Computed values

Crystal & Space group & Method & Result \\
\hline
BaLa4Ti4O15 & P-3 & DFT-r2SCAN & electronic permittivity 5.25; lowest optical vibration at Γ 40 cm⁻¹; highest vibration at Γ, with the longitudinal shift 794 cm⁻¹; mean frequency of the polar vibrations 93 cm⁻¹ \\
Ca2CoVO6 & P2_1/c & r2SCAN+U & electronic permittivity 7.89; lowest optical vibration 123 cm⁻¹; highest vibration at Γ, with the longitudinal shift 800 cm⁻¹; largest principal refractive index 2.82; largest principal Born charge of V 9.06 e \\
NaBa4Be2Zr2B6O18Cl3 & P4_2nm & DFT-r2SCAN & electronic permittivity 2.94; lowest optical vibration at Γ 18 cm⁻¹; highest vibration at Γ, with the longitudinal shift 1437 cm⁻¹; mean frequency of the polar vibrations 67 cm⁻¹ \\
delta-lithium aluminate & - & DFT-r2SCAN & electronic permittivity 3.00; lowest optical vibration 187 cm⁻¹; highest vibration at Γ, with the longitudinal shift 860 cm⁻¹; polar coupling factor 1/ε∞ − 1/ε0 0.264 \\
MgAuInS3 & R3m & HSEsol & electronic permittivity 5.37; lowest optical vibration at Γ 37 cm⁻¹; highest vibration at Γ, with the longitudinal shift 425 cm⁻¹ \\
SmAcBe2O5 & P2_1/c & DFT-r2SCAN & electronic permittivity 4.02; lowest optical vibration at Γ -41 cm⁻¹; highest vibration at Γ, with the longitudinal shift 919 cm⁻¹ \\
TlAlTe2 & I-42d & HSE06+D3 & electronic permittivity 8.43; lowest optical vibration at Γ 27 cm⁻¹; highest vibration at Γ, with the longitudinal shift 367 cm⁻¹ \\
hafnium pyrophosphate & P2_1/c & DFT-r2SCAN & electronic permittivity 2.68; lowest optical vibration at Γ 58 cm⁻¹; highest vibration at Γ, with the longitudinal shift 1278 cm⁻¹ \\
lithium calcium phosphate & P31c & DFT-r2SCAN & electronic permittivity 2.67; lowest optical vibration at Γ 41 cm⁻¹; highest vibration at Γ, with the longitudinal shift 1143 cm⁻¹; mean frequency of the polar vibrations 59 cm⁻¹ \\
Ca10Cr4O17(PO4)2 & P1 & PBEsol+U & electronic permittivity 3.91; lowest optical vibration 45 cm⁻¹; highest vibration at Γ, with the longitudinal shift 1075 cm⁻¹; polar coupling factor 1/ε∞ − 1/ε0 0.190 \\
lead metaniobate & Pbcn & DFT-HSE06 & electronic permittivity 4.91; lowest optical vibration at Γ 40 cm⁻¹; highest vibration at Γ, with the longitudinal shift 901 cm⁻¹ \\
inverse trirutile Cr2WO6 & P4_2/mnm & PBEsol+U & electronic permittivity 6.90; lowest optical vibration at Γ 97 cm⁻¹; highest vibration at Γ, with the longitudinal shift 843 cm⁻¹; lowest polar vibration 244 cm⁻¹; static birefringence 0.22 \\